Simulation summary

When Ir$_{3}$SbS$_{6}$ (P$\bar{3}$1m) (temperature: 300) is calculated with Boltzmann equation in PET-MAD, on a structure that the potential relaxed and DFT didn't, the Tr(κ$_{L}$)/3 at 300 K (BTE, ML interatomic potential) is 1.82 W/mK, the largest eigenvalue of the κ$_{l}$ tensor at 300 K (MLIP + BTE) is 2.38 W/mK, the lattice contribution to the thermal conductivity at 300 K, minimized over direction (Boltzmann equation, ML interatomic potential) is 0.71 W/mK, the anisotropy factor κ$_{lat}$(max)/κ$_{lat}$(min) at T = 300 K from the BTE with MLIP force constants is 3.36, the direction-averaged LTC in the isotopically pure limit at 300 K (MLP-based phonon BTE) is 1.83 W/mK and the average phonon broadening relative to mode frequency at 300 K from the BTE with a machine-learning force field is 5.4 %.

We ran Boltzmann equation in PET-MAD, on a structure that the potential relaxed and DFT didn't on AlHfF$_{7}$ (P2$_{1}$) (temperature: 300) and found that its Tr(κ$_{L}$)/3 at 300 K (BTE, ML interatomic potential) is 4.59 W/mK, its largest eigenvalue of the κ$_{l}$ tensor at 300 K (MLIP + BTE) is 5.04 W/mK, its lattice contribution to the thermal conductivity at 300 K, minimized over direction (Boltzmann equation, ML interatomic potential) is 4.29 W/mK, its anisotropy factor κ$_{lat}$(max)/κ$_{lat}$(min) at T = 300 K from the BTE with MLIP force constants is 1.18, its direction-averaged LTC in the isotopically pure limit at 300 K (MLP-based phonon BTE) is 4.59 W/mK and its average phonon broadening relative to mode frequency at 300 K from the BTE with a machine-learning force field is 2.1 %.

We ran Boltzmann equation in PET-MAD, on a structure that the potential relaxed and DFT didn't on monoclinic indium tantalate (temperature: 300, grain: 20) and found that its Tr(κ$_{L}$)/3 at 300 K (BTE, ML interatomic potential) is 12.32 W/mK, its largest eigenvalue of the κ$_{l}$ tensor at 300 K (MLIP + BTE) is 16.06 W/mK, its lattice contribution to the thermal conductivity at 300 K, minimized over direction (Boltzmann equation, ML interatomic potential) is 9.13 W/mK, its anisotropy factor κ$_{lat}$(max)/κ$_{lat}$(min) at T = 300 K from the BTE with MLIP force constants is 1.76, its direction-averaged LTC in the isotopically pure limit at 300 K (MLP-based phonon BTE) is 12.33 W/mK and its average phonon broadening relative to mode frequency at 300 K from the BTE with a machine-learning force field is 1.5 %.

We ran Boltzmann equation in PET-OMat, on a structure that the potential relaxed and DFT didn't on Dy2Ge2O7 (P21/c) (temperature: 300) and found that its Tr(κ$_{L}$)/3 at 300 K (BTE, ML interatomic potential) is 1.56 W/mK, its largest eigenvalue of the κ$_{l}$ tensor at 300 K (MLIP + BTE) is 1.80 W/mK, its lattice contribution to the thermal conductivity at 300 K, minimized over direction (Boltzmann equation, ML interatomic potential) is 1.40 W/mK, its anisotropy factor κ$_{lat}$(max)/κ$_{lat}$(min) at T = 300 K from the BTE with MLIP force constants is 1.29, its direction-averaged LTC in the isotopically pure limit at 300 K (MLP-based phonon BTE) is 1.56 W/mK and its average phonon broadening relative to mode frequency at 300 K from the BTE with a machine-learning force field is 3.3 %.

We ran Boltzmann equation in PET-MAD (on a structure that the potential relaxed and DFT didn't) on ordered Na$_{0.5}$Li$_{2.5}$N (P6/mmm) (temperature: 300) and found that its Tr(κ$_{L}$)/3 at 300 K (BTE, ML interatomic potential) is 4.40 W/mK, its direction-averaged LTC in the isotopically pure limit at 300 K (MLP-based phonon BTE) is 4.50 W/mK, its average phonon broadening relative to mode frequency at 300 K from the BTE with a machine-learning force field is 6.7 % and its phonon mean free path at which the normalized cumulative κ$_{L}$ reaches 0.5 (BTE with an MLFF, T = 300 K) is 3.1 nm.

We ran Boltzmann equation in PET-MAD, on a structure that the potential relaxed and DFT didn't on RbBaSb (P6$_{3}$/mmc) (temperature: 300) and found that its Tr(κ$_{L}$)/3 at 300 K (BTE, ML interatomic potential) is 0.99 W/mK, its largest eigenvalue of the κ$_{l}$ tensor at 300 K (MLIP + BTE) is 1.02 W/mK, its lattice contribution to the thermal conductivity at 300 K, minimized over direction (Boltzmann equation, ML interatomic potential) is 0.97 W/mK, its anisotropy factor κ$_{lat}$(max)/κ$_{lat}$(min) at T = 300 K from the BTE with MLIP force constants is 1.05, its direction-averaged LTC in the isotopically pure limit at 300 K (MLP-based phonon BTE) is 0.99 W/mK and its average phonon broadening relative to mode frequency at 300 K from the BTE with a machine-learning force field is 3.8 %.

When SrB$_{2}$O$_{4}$ (strontium metaborate) (C2/c) (temperature: 300) is calculated with Boltzmann equation in PET-MAD, on a structure that the potential relaxed and DFT didn't, the Tr(κ$_{L}$)/3 at 300 K (BTE, ML interatomic potential) is 4.30 W/mK, the largest eigenvalue of the κ$_{l}$ tensor at 300 K (MLIP + BTE) is 8.78 W/mK, the lattice contribution to the thermal conductivity at 300 K, minimized over direction (Boltzmann equation, ML interatomic potential) is 1.52 W/mK, the anisotropy factor κ$_{lat}$(max)/κ$_{lat}$(min) at T = 300 K from the BTE with MLIP force constants is 5.76, the direction-averaged LTC in the isotopically pure limit at 300 K (MLP-based phonon BTE) is 4.45 W/mK and the average phonon broadening relative to mode frequency at 300 K from the BTE with a machine-learning force field is 5.8 %.

When SrZnSbF (P4/nmm) (temperature: 300) is calculated with Boltzmann equation in PET-MAD, on a structure that the potential relaxed and DFT didn't, the Tr(κ$_{L}$)/3 at 300 K (BTE, ML interatomic potential) is 2.58 W/mK, the largest eigenvalue of the κ$_{l}$ tensor at 300 K (MLIP + BTE) is 2.94 W/mK, the lattice contribution to the thermal conductivity at 300 K, minimized over direction (Boltzmann equation, ML interatomic potential) is 1.85 W/mK, the anisotropy factor κ$_{lat}$(max)/κ$_{lat}$(min) at T = 300 K from the BTE with MLIP force constants is 1.59, the direction-averaged LTC in the isotopically pure limit at 300 K (MLP-based phonon BTE) is 2.59 W/mK and the average phonon broadening relative to mode frequency at 300 K from the BTE with a machine-learning force field is 3.1 %.

We ran Boltzmann equation in PET-OMat, on a structure that the potential relaxed and DFT didn't on rhombohedral calcium uranate (temperature: 300) and found that its Tr(κ$_{L}$)/3 at 300 K (BTE, ML interatomic potential) is 7.25 W/mK, its largest eigenvalue of the κ$_{l}$ tensor at 300 K (MLIP + BTE) is 8.17 W/mK, its lattice contribution to the thermal conductivity at 300 K, minimized over direction (Boltzmann equation, ML interatomic potential) is 5.40 W/mK, its anisotropy factor κ$_{lat}$(max)/κ$_{lat}$(min) at T = 300 K from the BTE with MLIP force constants is 1.52, its direction-averaged LTC in the isotopically pure limit at 300 K (MLP-based phonon BTE) is 7.27 W/mK and its average phonon broadening relative to mode frequency at 300 K from the BTE with a machine-learning force field is 2.4 %.

When Ba$_{2}$CaLaSb$_{3}$ (P3c1) (temperature: 300) is calculated with Boltzmann equation in PET-MAD, on a structure that the potential relaxed and DFT didn't, the Tr(κ$_{L}$)/3 at 300 K (BTE, ML interatomic potential) is 0.52 W/mK, the largest eigenvalue of the κ$_{l}$ tensor at 300 K (MLIP + BTE) is 0.80 W/mK, the lattice contribution to the thermal conductivity at 300 K, minimized over direction (Boltzmann equation, ML interatomic potential) is 0.38 W/mK, the anisotropy factor κ$_{lat}$(max)/κ$_{lat}$(min) at T = 300 K from the BTE with MLIP force constants is 2.09, the direction-averaged LTC in the isotopically pure limit at 300 K (MLP-based phonon BTE) is 0.52 W/mK and the average phonon broadening relative to mode frequency at 300 K from the BTE with a machine-learning force field is 2.4 %.

We ran Boltzmann equation in PET-MAD, on a structure that the potential relaxed and DFT didn't on RbAlSe$_{2}$ (I$\bar{4}$2d) (temperature: 300) and found that its Tr(κ$_{L}$)/3 at 300 K (BTE, ML interatomic potential) is 0.81 W/mK, its largest eigenvalue of the κ$_{l}$ tensor at 300 K (MLIP + BTE) is 0.97 W/mK, its lattice contribution to the thermal conductivity at 300 K, minimized over direction (Boltzmann equation, ML interatomic potential) is 0.50 W/mK, its anisotropy factor κ$_{lat}$(max)/κ$_{lat}$(min) at T = 300 K from the BTE with MLIP force constants is 1.95, its direction-averaged LTC in the isotopically pure limit at 300 K (MLP-based phonon BTE) is 0.82 W/mK and its average phonon broadening relative to mode frequency at 300 K from the BTE with a machine-learning force field is 7.3 %.

We ran Boltzmann equation in PET-OMAD (on a structure that the potential relaxed and DFT didn't) on ScSiAsSe$_{2}$ (Pmn2$_{1}$) (temperature: 300) and found that its Tr(κ$_{L}$)/3 at 300 K (BTE, ML interatomic potential) is 5.90 W/mK, its largest eigenvalue of the κ$_{l}$ tensor at 300 K (MLIP + BTE) is 9.20 W/mK, its lattice contribution to the thermal conductivity at 300 K, minimized over direction (Boltzmann equation, ML interatomic potential) is 2.50 W/mK, its anisotropy factor κ$_{lat}$(max)/κ$_{lat}$(min) at T = 300 K from the BTE with MLIP force constants is 3.65, its direction-averaged LTC in the isotopically pure limit at 300 K (MLP-based phonon BTE) is 6.10 W/mK and its average phonon broadening relative to mode frequency at 300 K from the BTE with a machine-learning force field is 1.1 %.

We ran Boltzmann equation in PET-MAD, on a structure that the potential relaxed and DFT didn't on KBeAs (P$\bar{6}$m2) (temperature: 300, grain: 50) and found that its Tr(κ$_{L}$)/3 at 300 K (BTE, ML interatomic potential) is 15.43 W/mK, its largest eigenvalue of the κ$_{l}$ tensor at 300 K (MLIP + BTE) is 20.97 W/mK, its lattice contribution to the thermal conductivity at 300 K, minimized over direction (Boltzmann equation, ML interatomic potential) is 4.36 W/mK, its anisotropy factor κ$_{lat}$(max)/κ$_{lat}$(min) at T = 300 K from the BTE with MLIP force constants is 4.81, its direction-averaged LTC in the isotopically pure limit at 300 K (MLP-based phonon BTE) is 15.72 W/mK and its average phonon broadening relative to mode frequency at 300 K from the BTE with a machine-learning force field is 0.6 %.

When K$_{3}$AsSe$_{4}$ (R3c) (temperature: 300) is calculated with Boltzmann equation in PET-MAD, on a structure that the potential relaxed and DFT didn't, the Tr(κ$_{L}$)/3 at 300 K (BTE, ML interatomic potential) is 0.35 W/mK, the largest eigenvalue of the κ$_{l}$ tensor at 300 K (MLIP + BTE) is 0.36 W/mK, the lattice contribution to the thermal conductivity at 300 K, minimized over direction (Boltzmann equation, ML interatomic potential) is 0.32 W/mK, the anisotropy factor κ$_{lat}$(max)/κ$_{lat}$(min) at T = 300 K from the BTE with MLIP force constants is 1.10, the direction-averaged LTC in the isotopically pure limit at 300 K (MLP-based phonon BTE) is 0.35 W/mK and the average phonon broadening relative to mode frequency at 300 K from the BTE with a machine-learning force field is 7.0 %.

We ran Boltzmann equation in PET-MAD (on a structure that the potential relaxed and DFT didn't) on SrZn$_{2}$P$_{2}$ (P$\bar{3}$m1) (temperature: 300, grain: 50) and found that its Tr(κ$_{L}$)/3 at 300 K (BTE, ML interatomic potential) is 9.10 W/mK, its largest eigenvalue of the κ$_{l}$ tensor at 300 K (MLIP + BTE) is 9.80 W/mK, its lattice contribution to the thermal conductivity at 300 K, minimized over direction (Boltzmann equation, ML interatomic potential) is 7.60 W/mK, its anisotropy factor κ$_{lat}$(max)/κ$_{lat}$(min) at T = 300 K from the BTE with MLIP force constants is 1.30, its direction-averaged LTC in the isotopically pure limit at 300 K (MLP-based phonon BTE) is 9.60 W/mK and its average phonon broadening relative to mode frequency at 300 K from the BTE with a machine-learning force field is 1.9 %.

We ran Boltzmann equation in PET-MAD, on a structure that the potential relaxed and DFT didn't on Cs2NiSb2 (Cmcm) (temperature: 300) and found that its Tr(κ$_{L}$)/3 at 300 K (BTE, ML interatomic potential) is 0.64 W/mK, its largest eigenvalue of the κ$_{l}$ tensor at 300 K (MLIP + BTE) is 0.91 W/mK, its lattice contribution to the thermal conductivity at 300 K, minimized over direction (Boltzmann equation, ML interatomic potential) is 0.47 W/mK, its anisotropy factor κ$_{lat}$(max)/κ$_{lat}$(min) at T = 300 K from the BTE with MLIP force constants is 1.94, its direction-averaged LTC in the isotopically pure limit at 300 K (MLP-based phonon BTE) is 0.65 W/mK and its average phonon broadening relative to mode frequency at 300 K from the BTE with a machine-learning force field is 4.5 %.

We ran Boltzmann equation in PET-MAD, on a structure that the potential relaxed and DFT didn't on RbInC$_{2}$O$_{6}$ (R$\bar{3}$c) (temperature: 300) and found that its Tr(κ$_{L}$)/3 at 300 K (BTE, ML interatomic potential) is 1.41 W/mK, its direction-averaged LTC in the isotopically pure limit at 300 K (MLP-based phonon BTE) is 1.42 W/mK, its average phonon broadening relative to mode frequency at 300 K from the BTE with a machine-learning force field is 4.5 %, its off-diagonal fraction κ$_{OD}$/κ$_{L}$ at 300 K (phonon Boltzmann transport, MLFF) is 24 %, its MLIP-BTE ratio of four-phonon to total scattering for heat-conducting modes at T = 300 K is 23 % and its phonon mean free path at which the normalized cumulative κ$_{L}$ reaches 0.5 (BTE with an MLFF, T = 300 K) is 9.5 nm.

When CsTiReN$_{4}$ (P6$_{3}$) (temperature: 300) is calculated with Boltzmann equation in PET-OMAD, on a structure that the potential relaxed and DFT didn't, the Tr(κ$_{L}$)/3 at 300 K (BTE, ML interatomic potential) is 1.64 W/mK, the largest eigenvalue of the κ$_{l}$ tensor at 300 K (MLIP + BTE) is 2.05 W/mK, the lattice contribution to the thermal conductivity at 300 K, minimized over direction (Boltzmann equation, ML interatomic potential) is 1.43 W/mK, the anisotropy factor κ$_{lat}$(max)/κ$_{lat}$(min) at T = 300 K from the BTE with MLIP force constants is 1.43, the direction-averaged LTC in the isotopically pure limit at 300 K (MLP-based phonon BTE) is 1.68 W/mK and the average phonon broadening relative to mode frequency at 300 K from the BTE with a machine-learning force field is 4.9 %.

When Sc$_{2}$WN$_{4}$ (Fd$\bar{3}$m) (temperature: 300, grain: 50) is calculated with Boltzmann equation in PET-MAD, on a structure that the potential relaxed and DFT didn't, the Tr(κ$_{L}$)/3 at 300 K (BTE, ML interatomic potential) is 25.67 W/mK, the largest eigenvalue of the κ$_{l}$ tensor at 300 K (MLIP + BTE) is 25.67 W/mK, the lattice contribution to the thermal conductivity at 300 K, minimized over direction (Boltzmann equation, ML interatomic potential) is 25.67 W/mK, the anisotropy factor κ$_{lat}$(max)/κ$_{lat}$(min) at T = 300 K from the BTE with MLIP force constants is 1.00, the direction-averaged LTC in the isotopically pure limit at 300 K (MLP-based phonon BTE) is 25.88 W/mK and the average phonon broadening relative to mode frequency at 300 K from the BTE with a machine-learning force field is 1.3 %.

When WTeO6 (R-3) (temperature: 300) is calculated with Boltzmann equation in PET-MAD, on a structure that the potential relaxed and DFT didn't, the Tr(κ$_{L}$)/3 at 300 K (BTE, ML interatomic potential) is 25.51 W/mK, the largest eigenvalue of the κ$_{l}$ tensor at 300 K (MLIP + BTE) is 31.40 W/mK, the lattice contribution to the thermal conductivity at 300 K, minimized over direction (Boltzmann equation, ML interatomic potential) is 22.56 W/mK, the anisotropy factor κ$_{lat}$(max)/κ$_{lat}$(min) at T = 300 K from the BTE with MLIP force constants is 1.39, the direction-averaged LTC in the isotopically pure limit at 300 K (MLP-based phonon BTE) is 25.74 W/mK and the average phonon broadening relative to mode frequency at 300 K from the BTE with a machine-learning force field is 1.3 %.

When CuScS2 (P3m1) (temperature: 300) is calculated with Boltzmann equation in PET-MAD, on a structure that the potential relaxed and DFT didn't, the Tr(κ$_{L}$)/3 at 300 K (BTE, ML interatomic potential) is 4.42 W/mK, the largest eigenvalue of the κ$_{l}$ tensor at 300 K (MLIP + BTE) is 4.78 W/mK, the lattice contribution to the thermal conductivity at 300 K, minimized over direction (Boltzmann equation, ML interatomic potential) is 3.70 W/mK, the anisotropy factor κ$_{lat}$(max)/κ$_{lat}$(min) at T = 300 K from the BTE with MLIP force constants is 1.29, the direction-averaged LTC in the isotopically pure limit at 300 K (MLP-based phonon BTE) is 4.44 W/mK and the average phonon broadening relative to mode frequency at 300 K from the BTE with a machine-learning force field is 3.0 %.

We ran Boltzmann equation in PET-MAD (on a structure that the potential relaxed and DFT didn't) on MgTiO2 (R3m) (temperature: 300) and found that its Tr(κ$_{L}$)/3 at 300 K (BTE, ML interatomic potential) is 29.80 W/mK, its largest eigenvalue of the κ$_{l}$ tensor at 300 K (MLIP + BTE) is 34.90 W/mK, its lattice contribution to the thermal conductivity at 300 K, minimized over direction (Boltzmann equation, ML interatomic potential) is 19.7 W/mK, its anisotropy factor κ$_{lat}$(max)/κ$_{lat}$(min) at T = 300 K from the BTE with MLIP force constants is 1.77, its direction-averaged LTC in the isotopically pure limit at 300 K (MLP-based phonon BTE) is 33.40 W/mK and its average phonon broadening relative to mode frequency at 300 K from the BTE with a machine-learning force field is 0.5 %.

We ran Boltzmann equation in PET-MAD, on a structure that the potential relaxed and DFT didn't on KSbSe2 (C2/c) (temperature: 300) and found that its Tr(κ$_{L}$)/3 at 300 K (BTE, ML interatomic potential) is 0.87 W/mK, its largest eigenvalue of the κ$_{l}$ tensor at 300 K (MLIP + BTE) is 1.13 W/mK, its lattice contribution to the thermal conductivity at 300 K, minimized over direction (Boltzmann equation, ML interatomic potential) is 0.70 W/mK, its anisotropy factor κ$_{lat}$(max)/κ$_{lat}$(min) at T = 300 K from the BTE with MLIP force constants is 1.61, its direction-averaged LTC in the isotopically pure limit at 300 K (MLP-based phonon BTE) is 0.87 W/mK and its average phonon broadening relative to mode frequency at 300 K from the BTE with a machine-learning force field is 5.7 %.

We ran Boltzmann equation in PET-OMat, on a structure that the potential relaxed and DFT didn't on Sm2VPO8 (P-1) (temperature: 300) and found that its Tr(κ$_{L}$)/3 at 300 K (BTE, ML interatomic potential) is 1.74 W/mK, its largest eigenvalue of the κ$_{l}$ tensor at 300 K (MLIP + BTE) is 1.90 W/mK, its lattice contribution to the thermal conductivity at 300 K, minimized over direction (Boltzmann equation, ML interatomic potential) is 1.57 W/mK, its anisotropy factor κ$_{lat}$(max)/κ$_{lat}$(min) at T = 300 K from the BTE with MLIP force constants is 1.21, its direction-averaged LTC in the isotopically pure limit at 300 K (MLP-based phonon BTE) is 1.75 W/mK and its average phonon broadening relative to mode frequency at 300 K from the BTE with a machine-learning force field is 3.1 %.